Calculated properties

Q: What does PBEsol ΔSCF on r²SCAN+rVV10 geometries give for an O atom (bonded to Mo; accepting an H bond from O) of intact adsorbed MoO2Cl2 on a-InGaZnO₄ with OH coverage of 6.9 nm⁻² (adsorbed at a surface density of 0.86 × 10¹⁴ per cm²) (remark: its lab check passed, but had no case like this; one small patch, and a learned potential made the glass; the surface is metastable, as it has a lower form; partly dissociated, with a bond stretched by over 18%; at best metastable, as a reacted form is lower; a bond of the surface opens)?
A: The binding energy E_b of the oxygen 1s level with respect to the vacuum level of the surface without adsorbates (calibrated to one measured line) is 535.64 eV and the oxygen 1s core-electron binding energy shift (ΔCEBE) from the same level in the substrate is 1.00 eV.

Task: estimate the PBEsol ΔSCF on r²SCAN+rVV10 geometries result for a surface O atom (bonded to H and Si, and to Al of the adsorbate; donating an H bond to O; 0.2 Å below the adsorbate-free surface's top heavy atom) beside intact adsorbed Al2Me6 on α-cristobalite SiO2(101) with 4.9 single silanols per nm² (coverage 0.61 per nm²) (remark: its lab check passed, but had no case like this; partly dissociated, with a bond stretched by over 18%).
Answer: binding energy E_b of the oxygen 1s level with respect to the vacuum level of the surface without adsorbates (calibrated to one measured line) 539.34 eV and oxygen 1s core-electron binding energy shift (ΔCEBE) from the same level in the substrate 1.40 eV

Q: What does r²SCAN ΔSCF on r²SCAN+rVV10 geometries give for a surface O atom (bonded to H and 3 Hf; 1.1 Å below the adsorbate-free surface's top heavy atom) beside intact adsorbed acetylacetone (enol) on hydroxylated monoclinic HfO2(-111), with 2.3 terminal OH and 2.3 bridging OH per nm² (coverage 0.76 per nm²) (remark: its lab check passed, but had no case like this; at best metastable, as a reacted form is lower; a bond of the surface opens)?
A: The binding energy E_b of the oxygen 1s level with respect to the vacuum level of the surface without adsorbates (calibrated to one measured line) is 537.39 eV, the oxygen 1s core-electron binding energy shift (ΔCEBE) from the same level in the substrate is 2.18 eV, the initial-state term of ΔE_B(O 1s) relative to the substrate line is 1.20 eV and the O 1s XPS shift due to final-state effects, measured from the substrate's own peak is 0.98 eV.

Q: What does PBEsol ΔSCF on r²SCAN+rVV10 geometries give for a surface O atom (bonded to 2 Al, and to Hf of the adsorbate; 1.3 Å below the adsorbate-free surface's top heavy atom) beside the adsorbed product of the step O-H* + HfCl4 → O-HfCl3* + HCl on a-Al₂O₃ with OH coverage of 7.2 nm⁻² (adsorbed at a surface density of 0.90 × 10¹⁴ per cm²) (remark: its lab check passed, but had no case like this; one small patch, and a learned potential made the glass; the surface is metastable, as it has a lower form; the product may have lower forms)?
A: The binding energy E_b of the oxygen 1s level with respect to the vacuum level of the surface without adsorbates (calibrated to one measured line) is 535.63 eV and the oxygen 1s core-electron binding energy shift (ΔCEBE) from the same level in the substrate is -0.41 eV.

Q: What does r²SCAN ΔSCF on r²SCAN+rVV10 geometries give for an O atom (in CO; bonded to C) of the adsorbed product of the step Ni(CO)4 → Ni(CO)3* + CO* on bare Ru(0001) slab (adsorbed at a surface density of 0.99 × 10¹⁴ per cm²) (remark: its lab check passed, but had no case like this; the product may have lower forms)?
A: The E_B(O 1s) (E_F = 0, calibrated to one experimental line) is 531.68 eV.

Task: estimate the PBEsol ΔSCF on r²SCAN+rVV10 geometries result for an O atom (in C5MoO5; bonded to C; one of 5 alike) of reacted Mo(CO)6 (split into C5MoO5 (on Ni and Si) and CO (on Ni)) on clean NiSi(010) (Pnma setting, b the shortest axis) (adsorbed at a surface density of 0.89 × 10¹⁴ per cm²) (remark: its lab check passed, but had no case like this; the thin slab distorts; the surface is metastable, as it has a lower form; other products may be lower; a charge-transfer final state, so the main line may lie higher).
Answer: E_B(O 1s) (E_F = 0, calibrated to one experimental line) 532.80 eV

Q: What does RPBE ΔSCF on r²SCAN+rVV10 geometries give for a surface O atom (bonded to 3 Mo, and to Hf of the adsorbate; 0.2 Å above the adsorbate-free surface's top heavy atom; one of 2 alike) beside reacted HfCp(NMe2)3 (split into C9H17HfN2 (on Mo and O) and C2H6N (on Mo)) on 0.5 ML O(3-fold hollow)/Mo(110)-(2×1) (adsorbed at a surface density of 0.89 × 10¹⁴ per cm²) (remark: its lab check passed, but had no case like this; other products may be lower)?
A: The E_B(O 1s) (E_F = 0, calibrated to one experimental line) is 530.74 eV.

Task: estimate the RPBE ΔSCF on r²SCAN+rVV10 geometries result for an O atom (bonded to C, and to Cu of the surface) of intact adsorbed HCOOH on bare Cu(111) slab (adsorbed at a surface density of 1.14 × 10¹⁴ per cm²).
Answer: E_B(O 1s) (E_F = 0, calibrated to one experimental line) 532.15 eV

Q: What does HSE06 ΔSCF on r²SCAN+rVV10 geometries give for a surface O atom (bonded to 2 Zn, and to Zn of the adsorbate; 0.2 Å above the adsorbate-free surface's top heavy atom) beside the adsorbed product of the step O-ZnEt* + H2O → O-Zn(OH)* + C2H6 (earlier: ZnEt2 binds at O-H and loses Et as C2H6) on hydroxylated (0001) surface of wurtzite ZnO with 5.6 bridging OH groups per nm² (adsorbed at a surface density of 0.92 × 10¹⁴ per cm²) (remark: its lab check passed, but had no case like this; the slab has an unscreened polarization field; the slab's own field lowers the top's lines by roughly 0.2 eV against the substrate's; the product may have lower forms)?
A: The binding energy E_b of the oxygen 1s level with respect to the vacuum level of the surface without adsorbates (calibrated to one measured line) is 532.42 eV and the oxygen 1s core-electron binding energy shift (ΔCEBE) from the same level in the substrate is -0.69 eV.

Q: What does RPBE ΔSCF on r²SCAN+rVV10 geometries give for an O atom (bonded to C; O-C 1.17 Å) of intact adsorbed Co(CO)3(NO) on pristine NiAl(110) (adsorbed at a surface density of 1.08 × 10¹⁴ per cm²) (remark: its lab check passed, but had no case like this)?
A: The E_B(O 1s) (E_F = 0, calibrated to one experimental line) is 531.35 eV.

Task: estimate the PBEsol ΔSCF on r²SCAN+rVV10 geometries result for an O atom (bonded to C, and to Si of the surface) of intact adsorbed CO2 on clean Si(100)-p(2×2) with buckled dimers (adsorbed at a surface density of 0.85 × 10¹⁴ per cm²).
Answer: binding energy E_b of the oxygen 1s level with respect to the vacuum level of the surface without adsorbates (calibrated to one measured line) 536.58 eV

Q: What does r²SCAN ΔSCF on r²SCAN+rVV10 geometries give for an O atom (in C5H9O2; bonded to H and C; donating an H bond to O) of reacted acetylacetone (enol) (turned into C5H9O2 (with H from the slab, on Si)) on Si₀.₅Ge₀.₅(100)-(2×1) with the dangling bond of every dimer atom saturated by one H (adsorbed at a surface density of 0.82 × 10¹⁴ per cm²) (remark: one random arrangement of the alloy; other products may be lower)?
A: The binding energy E_b of the oxygen 1s level with respect to the vacuum level of the surface without adsorbates (calibrated to one measured line) is 537.38 eV.